{"compound": "YAG (Y₃Al₅O₁₂)", "space_group": "Ia3̄d", "system": "Co replacing Al, at the 16a Wyckoff position with 6 O nearest neighbours, average distance 1.92 Å", "method": "r2SCAN", "remark": "this charge state isn't settled", "closest cobalt–oxygen distance, charge state +2 [Å]": 1.87, "magnitude of the Co displacement from its lattice site for defect charge +2 [Å]": 0.00}
{"compound": "monoclinic ZrO₂", "space_group": "P2₁/c", "system": "Co replacing Zr", "method": "DD-RSH-CAM", "remark": "this charge state isn't settled", "closest cobalt–oxygen distance, charge state +3 [Å]": 1.77, "magnitude of the Co displacement from its lattice site for defect charge +3 [Å]": 0.64}
{"compound": "rhombohedral LaAlO₃", "system": "Co replacing Al", "method": "DD-RSH-CAM", "remark": "this charge state isn't settled", "closest cobalt–oxygen distance, charge state -1 [Å]": 2.03, "magnitude of the Co displacement from its lattice site for defect charge -1 [Å]": 0.00}
{"compound": "MgAl₂O₄ spinel", "space_group": "Fd3̄m", "system": "Co interstitial", "method": "HSE06", "closest cobalt–oxygen distance, charge state +3 [Å]": 1.89, "closest cobalt–oxygen distance, charge state +2 [Å]": 1.89, "closest cobalt–oxygen distance, charge state +1 [Å]": 1.97, "closest cobalt–oxygen distance, charge state 0 [Å]": 1.85, "closest cobalt–oxygen distance, charge state -1 [Å]": 1.89}